Simulation summary

compound & symmetry & case & functional & remark & highest phonon wavenumber at q = 0 (without LO–TO splitting) [cm⁻¹] \\
\hline
Ba2 Rh1 & Fm-3m, cubic & lattice parameters set to Sr2Rh values & optB88-vdW & without LO-TO splitting & 109 \\
Pb3SnSe3Te & R3m & -1% biaxial strain in the (0001) plane & PBEsol & without LO-TO splitting & 152 \\
Ruddlesden-Popper Ba2SnO4 & I4/mmm, tetragonal & +3% strain applied along the [100] axis & r2SCAN & without LO-TO splitting & 627 \\
Fe2 Ni1 Pt5 & I4/mmm, tetragonal & biaxially strained by -3.6% in the (001) plane & r2SCAN & without LO-TO splitting & 246 \\
HfNb4 & R-3m & on the lattice of TiNb4 & PBEsol & without LO-TO splitting & 199 \\
AuBiOS & Cmme & - & HSE06 & without LO-TO splitting & 440 \\
Ru1 Ti3 & Immm, orthorhombic & lattice parameters set to Zr3Ru values & PET-OMat-S (machine-learned potential) & without LO-TO splitting & 165 \\
Mg1 Ti5 & P-6m2, hexagonal & at 5 gigapascals & r2SCAN & without LO-TO splitting & 300 \\
Cs1 Cu1 & Pm-3m, cubic & - & r2SCAN & without LO-TO splitting & 72 \\
Nb3 Pd1 & Pm-3n, cubic & - & PBEsol & without LO-TO splitting & 242 \\
Ag1 Ti1 Zr2 & P4/mmm, tetragonal & - & WC & without LO-TO splitting & 252 \\
AuAsTe4 & C2/m & at 6 GPa & r2SCAN & without LO-TO splitting & 172 \\
B1 Nb1 Te1 & R-3m, rhombohedral & - & rVV10 & without LO-TO splitting & 546 \\
Ba2STe & P4/mmm & - & vdW-DF-C09 & without LO-TO splitting & 147 \\
Ba6 Hf1 O8 & Fm-3m, cubic & - & r2SCAN & without LO-TO splitting & 555 \\
Ba2 Co2 F2 O1 Se2 & I4/mmm, tetragonal & - & SevenNet-l3i5 (machine-learned potential) & without LO-TO splitting & 249 \\
Hf3 Mg1 N4 & Pm-3m, cubic & shear strain of +1.2% between the [001] and [110] directions & r2SCAN & without LO-TO splitting & 548 \\
Ag2CdGeSeTe3 & Cm & +2% uniaxial strain along [100], other dimensions held & MACE-MPA-0 (machine-learned potential) & without LO-TO splitting & 194 \\
As4Se3Te3 & Cm & -3% biaxial strain in the (100) plane & PET-OMAD-S+D3(BJ) (machine-learned potential) & without LO-TO splitting & 234 \\
Ga1 Rh7 & Fm-3m, cubic & uniaxial [001] strain of +2.4%, laterally clamped & PBEsol & without LO-TO splitting & 255 \\
As1 Cu2 P1 Si2 Zr2 & P4mm, tetragonal & - & HSE06 & without LO-TO splitting & 338 \\
Ag1 Bi1 Br6 Li2 & R3, rhombohedral & - & PBEsol & without LO-TO splitting & 236 \\
As1 Ba1 O6 Sc1 Sr1 & F-43m, cubic & - & PBEsol & without LO-TO splitting & 752 \\
Al2 Ga1 In1 N4 & Amm2, orthorhombic & - & PBEsol & without LO-TO splitting & 723 \\